DFT-r2SCAN run on FeB₂ [Pmmn, #59] finished: wavenumber of the lowest-lying optical phonon at the Brillouin zone centre (negative if imaginary) = 204.9 cm^-1
LAK run on L12 CrNi₃ finished: total magnetic moment per atom = 1.1 μB/atom
DFT-r2SCAN run on SrRh₂Sn₂ [I4/mmm, #139], with the lattice vectors of SrAg₂Sn₂ finished: DOS within ~0.2 eV of E_F = 0.724 states/eV per atom, direction-averaged Drude plasma frequency = 3.720 eV, Drude plasma frequency for light polarized in the basal plane = 3.609 eV, bare c-axis plasma frequency ω_p,c = 3.931 eV, direction-averaged ρλ = 15.96 10⁻¹⁶ Ω m², product of resistivity and electron mean free path in the ab plane = 14.24 10⁻¹⁶ Ω m²
DFT-PBEsol run on W, uniaxial [111] strain of +0.5% finished: phonon-limited basal-plane resistivity at room temperature = 5.132 uOhm cm, c-axis ρ_e-ph at room temperature = 5.163 uOhm cm, total EPC strength λ = 0.300, electron mean free path λ (300 K) = 17.25 nm [measured: unstrained W (Im-3m): resistivity = 5.49 μΩ cm (bulk), electron–phonon coupling constant = 0.28 (by McMillan's formula); unstrained W (bcc, Im-3m): resistivity = 5.3 μΩ cm (296 K)]